DFT results

Ca3Ga2Pd7 (R-3m) was studied in r²SCAN, where its absorption of a small sphere in water (400 to 700 nm) equals 21 μm²/μm³ and its absorption of a small sphere in water (700 to 1350 nm) equals 5.0 μm²/μm³.
Within r2SCAN+rVV10, MoSe6Ta2 (C2/m) is found to have a plasma frequency of 1.68 eV, a rms Fermi velocity of 2.93 ×10⁵ m/s, a resistivity times mean free path of 56.0 ×10⁻¹⁶ Ω m², a lowest plasma frequency of 0.90 eV, a highest plasma frequency of 2.46 eV and a resistivity times mean free path along best axis of 29.2 ×10⁻¹⁶ Ω m².
Within r2SCAN+U, Mg2CrO4 (C2/c) is found to have a mean Bader basin volume (Mg) of 4.8 Å³, a mean Bader basin volume (Cr) of 6.8 Å³ and a mean Bader basin volume (O) of 14.0 Å³.
Within r²SCAN, half-Heusler CoNbSb (F-43m) is found to have a states at Fermi level with spin-orbit coupling of 1.15 per eV per atom.
monoclinic BaBiO3 (C2/m) was studied in r2SCAN shifted to the HSE06 gap, where its calculated onset above band gap equals 1.09 eV, its onset of direct absorption at 10 per μm equals 1.79 eV, its direct absorption at 589 nm equals 56 per μm and its efficiency of an ideal solar cell 0.5 μm thick by direct absorption equals 7.1 %.
Within r2SCAN+rVV10, CrRb2Se6U2 (C2/m) is found to have a mean Bader basin volume (Rb) of 29.2 Å³, a mean Bader basin volume (Cr) of 11.7 Å³, a mean Bader basin volume (U) of 21.5 Å³ and a mean Bader basin volume (Se) of 36.2 Å³.
NbPd2Pt3 (P21/m) was studied in r²SCAN, where its interband ε2 (0.5 eV) equals 83, its interband ε2 (0.75 eV) equals 60, its interband ε2 (1 eV) equals 43, its interband ε2 (1.25 eV) equals 40, its interband ε2 (1.5 eV) equals 44 and its interband ε2 (2 eV) equals 39.
Within r2SCAN+rVV10 shifted to the HSE06 gap, GeRb2Se4Zn (I-42m) is found to have a refractive index at long wavelengths of 2.27, an electronic permittivity of 5.16, a refractive index at 589 nm of 2.40, a birefringence at long wavelengths of 0.213, a birefringence at 589 nm of 0.248 and a Abbe number of 12.
ordered Hg0.2Cd0.8Se (R3m) was studied in r2SCAN+rVV10, where its mean Bader charge (Hg) equals 0.43 e, its mean Bader charge (Cd) equals 0.81 e and its mean Bader charge (Se) equals -0.74 e.
C18H20N6O6 (P-1) was studied in r2SCAN+rVV10 shifted to the HSE06 gap, where its onset of direct absorption at 1 per μm equals 4.11 eV, its calculated onset above band gap equals 0.09 eV, its onset of direct absorption at 10 per μm equals 4.13 eV, its direct absorption at 589 nm equals 0.00 per μm and its efficiency of an ideal solar cell 0.5 μm thick by direct absorption equals 0.0 %.
Within r²SCAN, H8Rb3Tc (I-42m) is found to have an elastic constant (C11) of 48.9 GPa, an elastic constant (C12) of 9.7 GPa, an elastic constant (C13) of 16.6 GPa, an elastic constant (C33) of 36.3 GPa, an elastic constant (C44) of 12.4 GPa and an elastic constant (C66) of 6.7 GPa.
Pd2PtBi4 (C2/m) was studied in r2SCAN+rVV10, where its reflectance (450 nm) equals 61 %, its reflectance (550 nm) equals 68 %, its reflectance (633 nm) equals 72 % and its reflectance (650 nm) equals 72 %.
AsMg2MnO6 (P1) was studied in r2SCAN+U, where its energy above hull equals 92 meV/atom and its density equals 4.65 g/cm³.
Co3In2V (P4/mmm) was studied in r²SCAN, where its reflectance (450 nm) equals 55 %, its reflectance (550 nm) equals 54 %, its reflectance (633 nm) equals 52 % and its reflectance (650 nm) equals 53 %.
Within r2SCAN+U, F6VZr (Fm-3m) is found to have an electrons per atom (filled shells, Zr 4d) of 1.5, a band centre from the valence band top (filled shells, Zr 4d) of -7.45 eV, an electrons per atom (filled shells, V 3d) of 3.3, a band centre from the valence band top (filled shells, V 3d) of -0.75 eV, an electrons per atom (filled shells, F 2p) of 5.6 and a band centre from the valence band top (filled shells, F 2p) of -6.49 eV.
Rb4MgF6 (R-3c) was studied in r²SCAN, where its shear modulus equals 17.2 GPa, its Young's modulus equals 43.5 GPa, its Poisson ratio equals 0.27, its density equals 3.85 g/cm³, its hydrostatic bulk modulus equals 30.8 GPa and its universal anisotropy index equals 0.36.